Computed values

NiSi<sub>2</sub> (nickel disilicide) (Fm-3m), substitutional vanadium on the silicon site by optB86b-vdW on r²SCAN geometries (remark: not checked against measurements) => solution energy (against bulk V and bulk Si) 0.35 eV
zinc-blende gallium(III) phosphide (F-43m), substitutional silver on the gallium site, lowest-energy configuration for each charge state by DD-r²SCAN (remark: not checked against measurements) => isotropic principal value of the elastic dipole (positive if it expands the crystal) (charge -2, Fermi level at the valence band top) 3.0 eV
Si(100)-2×1 slab with one NH<sub>2</sub> on every dimer atom on one side of the row and one H on every dimer atom on the other, reaction N-H* + Ti(NMe2)4 → N-Ti(NMe2)3* + HNMe2 (first ligand exchange), 1.18 nm² supercell by HSE06-D3(BJ)//r²SCAN+rVV10 (remark: its k-points omit Γ, so the gap may be too wide) => theoretical gap of the thin slab with its surface states (before the step) 1.96 eV, highest occupied level of the slab (before the step, relative to vacuum) -4.82 eV, lowest unoccupied level of the slab (before the step, relative to vacuum) -2.85 eV, theoretical gap of the thin slab with its surface states (at the transition state) 2.00 eV, theoretical gap of the thin slab with its surface states (after the step, with any gaseous product gone) 1.97 eV, highest occupied level of the slab (after the step, with any gaseous product gone, relative to vacuum) -4.37 eV
gas-phase ligand-exchange reaction WBr₅ + SiH₂Cl₂ → WBr₄Cl + SiH₂BrCl by ωB97X-D3(BJ) => reaction entropy at 298 K and 1 bar 8.1 J/(mol K), zero-point contribution to the reaction enthalpy 0.1 kJ/mol
GaN:Ti (P63mc, [Ti] = 2.7×10²¹ cm⁻³, 6.25% of Ga sites), neutral dopant superlattice, lattice fixed at the undoped r2SCAN value, C<sub>s</sub> site, without SOC by r2SCAN (remark: the same calculation in HSE06 missed its lab check; another form is close in energy, and other methods may prefer it; dopant states pin the Fermi level, so the carrier count is an estimate) => theoretical change in the band gap on doping (between the host-like band edges) 0.198 eV
B1 MgO with 8 substitutional Cd on the Mg sublattice per 16-formula-unit supercell, single SQS, zero stress, space group P1, pseudocubic axes with a ≤ b ≤ c by PBEsol (remark: the same calculation in r2SCAN+rVV10 missed its lab check; the gap is narrow, which makes responses unsure) => soft-mode share of the ionic permittivity along a 0.21, soft-mode share of the ionic permittivity along b 0.14, soft-mode share of the ionic permittivity along c 0.35
pristine Co(0001), C atom (bonded to H and 2 C; one of 5 alike) of intact adsorbed MgCp2, surface coverage 1.19 nm⁻² by r²SCAN ΔSCF on r²SCAN+rVV10 geometries (remark: not checked against measurements; partly dissociated, with a bond stretched by over 18%; at best metastable, as a reacted form is lower) => core-level C 1s binding-energy shift (relative to C bonded to H, 2 C and Mg in gaseous MgCp2, after adding the adsorbate-free surface's work function) -0.72 eV, initial-state part of the C 1s shift (relative to C bonded to H, 2 C and Mg in gaseous MgCp2, after adding the adsorbate-free surface's work function) 1.73 eV, final-state (screening) part of the C 1s shift (relative to C bonded to H, 2 C and Mg in gaseous MgCp2, after adding the adsorbate-free surface's work function) -2.45 eV
low quartz (silicon dioxide), complex formed by substitutional zirconium on the silicon site and substitutional boron on the silicon site, charge 0, spin 1/2, about C1 symmetry, nucleus: Si with 4 O at 1.61 to 1.63 Å, 3.9 Å from the atom with the most spin by PBEsol on HSE06 geometries => net spin on the atom (in its Voronoi cell) -0.001 electrons
bixbyite In2O3 (Ia-3), Pb on In's site, C2-symmetric In site, charge +1, no free-carrier scattering, 1e20 defects/cm³ by r²SCAN + T-matrix and Boltzmann transport (remark: this method missed its lab check on dopants that give free carriers; the defect's scattering is probably a little low) => lattice thermal conductivity at 300 K (free paths limited by boundaries to 20 nm) 3.60 W/(m K), lattice thermal conductivity at 300 K (free paths limited by boundaries to 100 nm) 5.91 W/(m K), lattice thermal conductivity at 300 K (free paths limited by boundaries to 1000 nm) 9.85 W/(m K)
rhombohedral perovskite lanthanum aluminum oxide, substitutional titanium on the aluminum site, total magnetic moment 0 μB for q = +1 and 1 μB for q = 0 by DD-r²SCAN => mass-weighted displacement ΔQ between the charge states (+1/0) 1.82 amu^½ Å, largest displacement of an atom between the charge states (+1/0) 0.10 Å
Si DB with Si_2O backbonding near the HfO<sub>2</sub>/Si(001) interface, 0.6 Å into the Si from interface 2, the lower (001) face of Si against HfO2, total charge 0, reaction: Si• + HCl → Si-Cl + H by HISS (remark: one path at one site in one model; not checked against measurements) => reaction energy from separated reactants to separated products 0.34 eV
gaseous InH2(NMe3), name: dihydrido(trimethylamine)indium by binary-encounter-Bethe (BEB) theory on G0W0 levels//ωB97X-D3(BJ) (remark: not checked against measurements) => total electron-impact ionization cross section at 50 eV 16.4 Å², total electron-impact ionization cross section at 70 eV 17.1 Å², total electron-impact ionization cross section at 100 eV 16.6 Å², total electron-impact ionization cross section at 200 eV 13.2 Å², total electron-impact ionization cross section at 500 eV 7.86 Å², total electron-impact ionization cross section at 1000 eV 4.81 Å²